Computed values

P substituting for Se (site 1 of 2) in Nb2MoSe2Te4 (space group P3m1) (1 in 8) was studied in r2SCAN (remark: doubtful: the cells may differ in a second way, such as a distortion that only some of them made, so their differences needn't come from the stated change), where its electronic DOS in a window of about ±0.4 eV centered on the Fermi energy equals 0.600 states/eV per atom. A neutral Hf vacancy in HfPt6Cu (space group P4/mmm) (32-atom cell) was studied in r2SCAN, where its electronic DOS in a window of about ±0.4 eV centered on the Fermi energy equals 0.823 states/eV per atom. Within r2SCAN, WPt5 (space group Cmmm) is found to have an electronic DOS in a window of about ±0.4 eV centered on the Fermi energy of 0.840 states/eV per atom. A neutral Fe vacancy (VFe) in Ti2FeCoSb2 (space group I-42d) (24-atom cell) was studied in r2SCAN, where its electronic DOS in a window of about ±0.4 eV centered on the Fermi energy equals 0.271 states/eV per atom, its spin polarization near EF equals -61.29 %, its net spin magnetization integrated over the cell equals 1.998 μB and its maximum local spin moment equals 1.871 μB. Within LAK, Ir on the Ge site (IrGe) in A15 niobium-germanium (6.25% Ir) is found to have an electronic DOS in a window of about ±0.4 eV centered on the Fermi energy of 0.906 states/eV per atom. Within r2SCAN, Sn on the Mg site (SnMg) in MgYAl4 (space group P-3m1) (1 in 6) is found to have an electronic DOS in a window of about ±0.4 eV centered on the Fermi energy of 0.424 states/eV per atom. Sr2ZnGa4Al3 (space group P-4m2) was studied in r2SCAN, where its electronic DOS in a window of about ±0.4 eV centered on the Fermi energy equals 0.234 states/eV per atom. Within r2SCAN+SOC, Nb5Ge2Sb (space group Fmmm) is found to have an electronic DOS in a window of about ±0.4 eV centered on the Fermi energy of 0.534 states/eV per atom.